Calculated properties

NaCa₂C₆S₂ in P2₁/m, monoclinic
functional: r²SCAN
volume: 15.3 A^3/atom

NbSbO₅ in P2₁/c, monoclinic
functional: HSE
lattice thermal conductivity along the a axis at 300 K from the Boltzmann transport equation with HSE06: 10.08 W/m·K
BTE-calculated LTC along the b axis at 300 K using HSE06: 14.05 W/m·K
κ_L along c at 300 K (HSE06, phonon BTE): 16.41 W/m·K
thermal-conductivity-weighted median phonon mean free path at 300 K from HSE06 BTE calculations: 70.4 nm
average lattice thermal conductivity without isotope scattering at 300 K from the Boltzmann transport equation using HSE06: 13.17 W/m·K
4ph share of the total scattering rate of heat-carrying phonons at 300 K (HSE06 phonon BTE): 3.0 %

PbNd3Sn3TaO14 in P3121
functional: r²SCAN
density: 7.71 g/cm3
energy relative to the most stable decomposition products: 12 meV/atom

Hf₄V₃C₃Cl₇F in P3m1, trigonal
functional: r²SCAN
site magnetic moment (max.): 2.36 Bohr magnetons
μ_0M: 0.00 T
spin polarization ratio at the Fermi energy (absolute value): 0.00 %
lowest energy among non-FM spin configurations, referenced to FM: -134 meV per magnetic atom

CsCuZnTiSe₄ in Pc, monoclinic
functional: HSEsol
calculated E_g (with SOC): 2.64 eV
energy relative to the most stable decomposition products: 40 meV/atom

PtSb₂Se₅ in R-3m, rhombohedral
functional: HSEsol
calculated min. direct gap: 0.65 eV
density: 7.02 g/cm3
energy relative to the most stable decomposition products: 54 meV/atom

Zn₂AlAsSe₂ in Cmc2₁, orthorhombic
functional: r2SCAN+rVV10
calculated min. direct gap: 2.17 eV

In₂AlS₄ in Fd-3m, cubic, spin-orbit: if heavy
functional: anisotropic Eliashberg theory in r2SCAN
anisotropic Eliashberg T_c (r2SCAN, with any spin-orbit correction): 0.3 K

CuNiF₆ in P-1, triclinic
functional: r2SCAN+U
volume: 10.7 A^3/atom

BiMgCdAlTe₂ in P6₃mc, hexagonal
functional: r2SCAN+rVV10
E_form: -0.50 eV per atom

K₆AlO₃ in P-1, triclinic, wavelength: 633, thickness: 10
functional: r²SCAN
⟨σ_abs⟩/V over the 400–700 nm band for a small sphere in H₂O: 8.7 μm² per μm³
⟨σ_abs⟩/V over the 700–1350 nm band for a small sphere in H₂O: 54.9 μm² per μm³
average interband ε_2 from 800 to 2500 nm: 6.2

BaFeN₃ in Cmcm, orthorhombic
functional: HSE
calculated band gap E_g: 1.66 eV